Computed values

When Fe2Ga (I4/mmm, tetragonal) is calculated with r2SCAN, the bulk modulus B is 157 GPa.
When zirconium monogermanide (ZrGe) (Cmcm, orthorhombic) is calculated with r2SCAN, the bulk modulus B is 131 GPa.
Measurements on V2O5 (Pmmn) find a bulk modulus of 50 GPa. We ran r2SCAN+U+rVV10 on vanadium(V) oxide (V2O5) (C2/m, monoclinic) and found that its bulk modulus B is 59 GPa.
We ran r2SCAN+rVV10 on In2SnBi2 (C2/m, monoclinic) and found that its bulk modulus B is 46 GPa.
When Na5AgP2 (Pmn21, orthorhombic) is calculated with r2SCAN, the bulk modulus B is 29 GPa.
When VCoB3 (Cmcm, orthorhombic) is calculated with r2SCAN, the bulk modulus B is 306 GPa.
When Lu2CrTh3O12 (P-42m, tetragonal) is calculated with r2SCAN, the bulk modulus B is 172 GPa.
When Sc8Bi7Se (Fm-3m) is calculated with r2SCAN, the bulk modulus B is 65 GPa.
When SmReCo (Imma, orthorhombic) is calculated with r2SCAN, the bulk modulus B is 138 GPa.
When braggite PdPt3S4 is calculated with r2SCAN, the bulk modulus B is 155 GPa.
We ran PBEsol on CsInSi7Te12 (P1) and found that its bulk modulus B is 5 GPa.
When MgAl2GeSe2 (I-4m2, tetragonal) is calculated with r2SCAN+rVV10, the bulk modulus B is 59 GPa.
When YScTe2S2 (P1) is calculated with r2SCAN, the bulk modulus B is 44 GPa.
When nickel dioxide (NiO2) (C2/m, monoclinic) is calculated with r2SCAN, the bulk modulus B is 150 GPa.
We ran r2SCAN on TlYTe4 (I4/mcm) and found that its bulk modulus B is 33 GPa.
When BaMgThTiO6 (Pc, monoclinic) is calculated with r2SCAN, the bulk modulus B is 144 GPa.